Computed values

Ti6ZnTe2 (space group No. 189), Zn_Ti (q = 0) (11-fold site), 27-atom cell
functional: LDA
density of states within about 0.4 eV of the Fermi energy: 0.881 states/eV per atom

SrPd4Si (space group No. 51)
functional: r2SCAN+SOC
density of states within about 0.4 eV of the Fermi energy: 0.325 states/eV per atom

La2RuSi (space group R3m)
functional: r2SCAN+SOC
density of states within about 0.2 eV of the Fermi energy: 0.906 states/eV per atom
mean carrier speed at the Fermi energy: 2.320 10⁵ m/s

Ti2CrIr (space group Fm-3m), (110) surface, 8.6 Å film
functional: r2SCAN
density of states within about 0.2 eV of the Fermi energy: 0.723 states/eV per atom
electron spin polarization in an energy window around E_F: -44.79 %
maximum local spin moment: 3.619 μB

SnGe3Si10 (space group R3m), Sb substituting for Ge (site 2 of 3), 1 in 9
functional: SOGGA
density of states within about 0.4 eV of the Fermi energy: 0.166 states/eV per atom

In3S4 (space group No. 141), Pb_In (6-fold site), 1 in 12
functional: GAM
remark: doubtful: it includes the strain energy of another functional's geometry
substitution energy E_sub: -0.42 eV

KV2Br6 (space group No. 162)
functional: PBEsol
atomic volume: 30.5 Å³/atom

monoclinic ferric arsenate
functional: vdW-DF
remark: not the ground state
net magnetization: 0.83 Bohr magnetons per atom

ordered MgSc2Sn0.5Si1.5 (space group No. 38)
functional: PBEsol
ΔE_f: -0.66 eV atom⁻¹

shandite-type Ni3In2Se2, S_Se, 1 in 8
functional: r2SCAN
substitution energy E_sub: -0.47 eV

La2AsTe (space group No. 123), (110) surface, 12.5 Å film
functional: HSE03
electron work function: 2.83 eV

KTlS (space group P21/m), (100) surface, 16.7 Å film
functional: vdW-DF3-opt1
remark: doubtful: it includes the strain energy of another functional's geometry
surface energy γ: 0.26 J m⁻²

stannite Cu2CdSiTe4 (space group I-42m), Ge substituting for Cu, 1 in 8
functional: HSE06
calculated largest E_g near the Fermi energy: 0.683 eV
calculated HOMO-LUMO gap: 0.000 eV

beta-BFO, (001) surface, 5.4 Å film
functional: LDA
remark: not the ground state
calculated band gap: 0.00 eV

Y2Si2O7 (YDS) (space group No. 11), B_Si (site 1 of 2), 1 in 8
functional: HISS
calculated largest E_g near the Fermi energy: 4.488 eV
calculated HOMO-LUMO gap: 3.336 eV
net μ_spin per cell: 1 μB
maximum local spin moment: 0.396 μB

VRu3 (space group No. 221), (111) surface, 8.7 Å film
functional: r2SCAN
electron work function: 4.72 eV